| compound | space group | case | functional | remark | result |
|---|---|---|---|---|---|
| Hf2Ni9Sn | No. 123 | neutral Ni vacancy defect (Vac_Ni) (site 3 of 4), supercell of 48 atoms | BEEF-vdW | - | density of states within about 0.4 eV of the Fermi level 0.330 states/eV per atom |
| ZrTi3Co2Ni2Ge4 | No. 6 | - | r2SCAN+rVV10 | - | density of states within about 0.4 eV of the Fermi level 0.683 states/eV per atom; energy of mixing from Zr2CoNiGe2 and Ti2CoNiGe2 in the Pmc21 structure 12.49 meV/atom |
| AgInSn | No. 216 | Cd incorporated on the In sublattice (Cd_In), 1 of 8 replaced | MS-PBEl | doubtful | density of states within about 0.4 eV of the Fermi level 0.370 states/eV per atom |
| MgAu5Al | No. 123 | In incorporated on the Au sublattice (In_Au) (12-fold site), 1 of 20 replaced | AM05 | doubtful | density of states within about 0.4 eV of the Fermi level 0.270 states/eV per atom |
| Ti4Ni4Ge3Si | No. 6 | - | r2SCAN | - | density of states within about 0.4 eV of the Fermi level 0.486 states/eV per atom |
| Ba2AuSn3 | No. 69 | Sb incorporated on the Sn sublattice (Sb_Sn) (site 1 of 2), 1 of 12 replaced | r2SCAN | - | density of states within about 0.4 eV of the Fermi level 0.342 states/eV per atom |
| La2ZnGe | No. 225 | neutral H in an interstitial position (H_i), supercell of 32 atoms | r2SCAN | - | density of states within about 0.4 eV of the Fermi level 0.632 states/eV per atom |
| Nb2MoRu | No. 123 | neutral Ru vacancy defect (Vac_Ru), supercell of 32 atoms | PBEsol | - | density of states within about 0.4 eV of the Fermi level 0.571 states/eV per atom |
| Mg5Rh6Sn | No. 65 | - | vdW-DF-cx | - | density of states within about 0.4 eV of the Fermi level 0.513 states/eV per atom |
| Ta4V2C3 | No. 156 | neutral O in an interstitial position (O_i), supercell of 36 atoms | mBEEF | - | density of states within about 0.4 eV of the Fermi level 0.424 states/eV per atom |
| Hf4GeC2P | P-6m2 | - | r2SCAN | - | density of states within about 0.4 eV of the Fermi level 0.297 states/eV per atom |
| Sc2IrPt | No. 65 | - | r2SCAN | - | density of states within about 0.4 eV of the Fermi level 0.476 states/eV per atom |
| Pd3Au13 | No. 38 | neutral Au vacancy defect (Vac_Au) (site 3 of 7), supercell of 32 atoms | r2SCAN | - | density of states within about 0.4 eV of the Fermi level 0.305 states/eV per atom |
| Hf6NiSe2 | No. 157 | neutral Hf vacancy defect (Vac_Hf) (11-fold site), supercell of 27 atoms | r2SCAN+rVV10 | - | density of states within about 0.4 eV of the Fermi level 0.603 states/eV per atom |
| Heusler NbCo2Al | Fm-3m | neutral Al-on-Nb antisite, 32-atom cell | HSE03 | - | density of states within about 0.4 eV of the Fermi level 0.340 states/eV per atom; spin polarisation near the Fermi level 15.77 %; net spin moment of the cell 14.03 μB; largest spin moment on one atom 1.372 μB |
| Sr3Mg3CdLa | No. 107 | - | r2SCAN | - | density of states within about 0.4 eV of the Fermi level 0.871 states/eV per atom; energy of mixing from Sr3Mg4La and Sr3Cd4La in the P4/mmm structure 4.311 meV/atom |
| TaW3S7Te | No. 156 | As incorporated on the S sublattice (As_S) (site 3 of 7), 1 of 28 replaced | r2SCAN | - | density of states within about 0.4 eV of the Fermi level 0.275 states/eV per atom |
| Ir3PtGe4 | Pm | neutral Ge interstitial, 32-atom cell | BLYP | - | density of states within about 0.4 eV of the Fermi level 0.210 states/eV per atom |
| NbSi3C4 | No. 6 | N incorporated on the C sublattice (N_C) (site 1 of 8), 1 of 16 replaced | PBEsol | - | density of states within about 0.4 eV of the Fermi level 0.246 states/eV per atom |
| Zr7C2N5 | P-1 | neutral Zr vacancy (next to 6 N), 28-atom cell | r2SCAN+D3(BJ)-ATM | - | density of states within about 0.4 eV of the Fermi level 0.217 states/eV per atom |
| Ti2RhNiSb2 | No. 160 | - | optB88-vdW | - | density of states within about 0.4 eV of the Fermi level 0.990 states/eV per atom |
| Ni4Si | No. 87 | Zn incorporated on the Ni sublattice (Zn_Ni), doped with 25% zinc | LAK | - | density of states within about 0.4 eV of the Fermi level 0.524 states/eV per atom |
| Rh6NiAl5 | No. 65 | Sn incorporated on the Al sublattice (Sn_Al) (site 1 of 3), 1 of 15 replaced | HSE06 | doubtful: the cells may be in different spin or electronic states, so their differences needn't come from the stated change | density of states within about 0.4 eV of the Fermi level 0.158 states/eV per atom; spin polarisation near the Fermi level -16.33 %; net spin moment of the cell 5.465 μB |
| NbTi2C3 | P-3m1 | neutral Ti vacancy, 24-atom cell | OFR2 | - | density of states within about 0.4 eV of the Fermi level 0.303 states/eV per atom |
| Ba6GaSb2 | No. 157 | - | AM05 | - | density of states within about 0.4 eV of the Fermi level 1.032 states/eV per atom |
| Sc2CuGa2 | No. 127 | - | HSE06 | - | density of states within about 0.4 eV of the Fermi level 0.494 states/eV per atom |
| Cu2ZnSnSe3Te | No. 8 | - | PBEsol | - | density of states within about 0.4 eV of the Fermi level 0.157 states/eV per atom |
| Nb2Mo2S7Se | P3m1 | As substituting for S (site 1 of 7), 1 in 21 | rev-vdW-DF2 | - | density of states within about 0.4 eV of the Fermi level 0.409 states/eV per atom |
| YUBi2 | No. 123 | - | r2SCAN | - | density of states within about 0.4 eV of the Fermi level 0.706 states/eV per atom; spin polarisation near the Fermi level 84.11 %; largest spin moment on one atom 2.718 μB |
| 2H-TaSe2 | P63/mmc | - | r2SCAN | - | density of states within about 0.4 eV of the Fermi level 0.629 states/eV per atom |
| Mg3TaPd4 | No. 123 | - | r2SCAN | - | density of states within about 0.4 eV of the Fermi level 0.404 states/eV per atom |
| Mg3TaTi2Os6 | No. 65 | - | PBEsol | - | density of states within about 0.4 eV of the Fermi level 0.836 states/eV per atom; shear modulus (Hill average) 93.38 GPa; Young's modulus (Hill average) 241.6 GPa; highest zone-centre vibration of the computed cell 346.5 cm⁻¹; energy of mixing from MgTaOs2 and MgTiOs2 in the P4/mmm structure -2.874 meV/atom; Poisson's ratio (Hill average) 0.293 |